DFT results

We ran r²SCAN+rVV10 on the (10-10) surface of Ni5Mo [P-62m] (3.8 Å thick) and found that its average DOS within approximately ±0.2 eV of the Fermi level is 1.563 states/eV per atom.
When the (10-10) surface of NbTa2 [P-3m1] (8.0 Å thick) is calculated with LDA (VWN), the average DOS within approximately ±0.2 eV of the Fermi level is 1.496 states/eV per atom.
We ran r2SCAN meta-GGA on the (100) surface of NiScSi3 [Cmmm] (7.6 Å thick) and found that its average DOS within approximately ±0.2 eV of the Fermi level is 0.442 states/eV per atom.
We ran DFT-LDA on the (010) surface of Ga2CoMg [P21/c] (7.1 Å thick) (remark: doubtful: the average over energy may be far from the value at the Fermi level itself, and can even change the other way) and found that its average DOS within approximately ±0.2 eV of the Fermi level is 0.638 states/eV per atom.
We ran GGA-PBEsol on AlGaZn2Ca [Imm2] and found that its average DOS within approximately ±0.2 eV of the Fermi level is 0.358 states/eV per atom.
We ran r2SCAN meta-GGA on Hf2GaC [R-3m] and found that its average DOS within approximately ±0.2 eV of the Fermi level is 0.258 states/eV per atom and its Fermi velocity averaged over the Fermi surface is 6.953 10⁵ m/s.
We ran r²SCAN+SOC on the (111) surface of Pt3Rh [Pm-3m] (9.0 Å thick) (remark: doubtful) and found that its average DOS within approximately ±0.2 eV of the Fermi level is 1.716 states/eV per atom.
When the (001) surface of SnNi5As2 [Immm] (5.6 Å thick) is calculated with r2SCAN meta-GGA, the average DOS within approximately ±0.2 eV of the Fermi level is 0.822 states/eV per atom.
When the (11-20) surface of SnTe2 [P-3m1] (10.7 Å thick) is calculated with optPBE-vdW, the average DOS within approximately ±0.2 eV of the Fermi level is 0.745 states/eV per atom.
When the (101) surface of ZnPt5Rh4 [P4/mmm] (10.8 Å thick) is calculated with WC, the average DOS within approximately ±0.2 eV of the Fermi level is 1.539 states/eV per atom.
We ran HISS+SOC on a (001)-oriented slab of In2Ni2Sr (≈10-Å-thick layer with the outermost In substituted by Al, indices in the ordered crystal's lattice basis) and found that its average DOS within approximately ±0.2 eV of the Fermi level is 0.559 states/eV per atom.
We ran r2SCAN meta-GGA on the (101) surface of La2Sb [P4/nmm] (8.2 Å thick) and found that its average DOS within approximately ±0.2 eV of the Fermi level is 1.148 states/eV per atom.
When IrVNbTi [F-43m] is calculated with HSE06 hybrid DFT, the average DOS within approximately ±0.2 eV of the Fermi level is 0.583 states/eV per atom and the Fermi velocity averaged over the Fermi surface is 4.907 10⁵ m/s.
We ran r2SCAN meta-GGA on U2SbN2 [P-3m1] and found that its average DOS within approximately ±0.2 eV of the Fermi level is 0.743 states/eV per atom, its spin polarisation of the electronic states near the Fermi level is 75.98 % and its maximum site-projected spin moment is 1.401 Bohr magnetons.
When Bi2Ag2Ba [P4/nmm] is calculated with r2SCAN meta-GGA, the average DOS within approximately ±0.2 eV of the Fermi level is 0.315 states/eV per atom.
We ran r²SCAN+D3(BJ)-ATM on the (110) surface of NbZr2HfN4 [P4/mmm] (6.7 Å thick) and found that its average DOS within approximately ±0.2 eV of the Fermi level is 0.419 states/eV per atom.
We ran GGA-PBEsol on the (100) surface of GaPt2Zr2 [C2/c] (8.8 Å thick) and found that its average DOS within approximately ±0.2 eV of the Fermi level is 0.734 states/eV per atom.
We ran HSE12s on the (010) surface of AuCaSr2 [Pnma] (20.6 Å thick) and found that its average DOS within approximately ±0.2 eV of the Fermi level is 0.794 states/eV per atom.
We ran r²SCAN-L on Y3PSb2 [I4/mmm] and found that its average DOS within approximately ±0.2 eV of the Fermi level is 0.104 states/eV per atom.
When AuAg2Sn4 [C2/m] is calculated with r2SCAN meta-GGA, the average DOS within approximately ±0.2 eV of the Fermi level is 0.364 states/eV per atom.
When the (110) surface of Al5Ni2Pt2Ru [P4mm] (8.5 Å thick) is calculated with HSEsol+SOC, the average DOS within approximately ±0.2 eV of the Fermi level is 0.329 states/eV per atom.
We ran GGA-PBEsol on a (101)-oriented slab of Sn2PdMg2 (≈9-Å-thick layer with the outermost Mg substituted by Cd, indices in the ordered crystal's lattice basis) and found that its average DOS within approximately ±0.2 eV of the Fermi level is 0.242 states/eV per atom.
When a freestanding sheet of MoTaS4 [Pmma] (1-layer) is calculated with HSE06+D3(BJ), the average DOS within approximately ±0.2 eV of the Fermi level is 0.264 states/eV per atom.
We ran BEEF-vdW on Sn2AgMgSr [I-4m2] and found that its average DOS within approximately ±0.2 eV of the Fermi level is 0.229 states/eV per atom.